PBEsol gives rubidium yttrium thallium selenide (RbY2TlSe4) (P-6m2, No. 187) a formation energy per atom of -1.56 eV/atom.
RPA@r²SCAN predicts that Heusler AlCu2Ti has a formation energy per atom of -0.30 eV/atom.
r2SCAN gives Cr3Fe (P63/mmc) (remark: doubtful: it includes the strain energy of another functional's geometry) a formation energy per atom of 0.72 eV/atom.
PBEsol gives K2Li2MoO4 (C2/m) a formation energy per atom of -1.75 eV/atom.
PBEsol predicts that intermetallic Ag3Cu2NiBi2 (R3m, No. 160) has a formation energy per atom of 0.20 eV/atom.
MACE-MPA-0 (machine-learned potential) gives intermetallic TaPd2Cu (Fmmm, No. 69) a formation energy per atom of -0.33 eV/atom.
PBEsol predicts that potassium actinium osmium selenide (KAc2OsSe6) (Fm-3m, No. 225) has a formation energy per atom of -0.75 eV/atom.
RPA@r²SCAN predicts that Nb2WMo (Fm-3m) (remark: doubtful: it includes the strain energy of another functional's geometry) has a formation energy per atom of -0.08 eV/atom.
r2SCAN predicts that Sn3TiS6Se2 (R-3m, No. 166) has a formation energy per atom of -0.68 eV/atom.
optB88-vdW predicts that titanium indium telluride (Ti2InTe4) (P2/m, No. 10) (remark: doubtful: it includes the strain energy of another functional's geometry) has a formation energy per atom of -0.60 eV/atom.
PBEsol predicts that rubidium potassium mercury phosphide (Rb2K2HgP2) (R-3m, No. 166) has a formation energy per atom of -0.35 eV/atom.
r2SCAN gives CaAgAs2 (P4/nmm) (remark: doubtful: it relaxed to a cell whose proportions differ from the given one's by over 8%) a formation energy per atom of -0.55 eV/atom.
MACE-MPA-0 (machine-learned potential) predicts that sodium calcium bismuth oxide (NaCa2BiO5) (Immm, No. 71) has a formation energy per atom of -2.01 eV/atom.
r²SCAN+SOC gives intermetallic Hf5WZn2 (I4/mmm, No. 139) a formation energy per atom of -0.04 eV/atom.
OFR2 predicts that lead tin mercury telluride (Pb3SnHg2Te6) (P3m1, No. 156) (remark: doubtful: it includes the strain energy of another functional's geometry) has a formation energy per atom of -0.27 eV/atom.
r2SCAN gives magnesium silver scandium selenide (MgAgScSe3) (Cm, No. 8) a formation energy per atom of -1.23 eV/atom.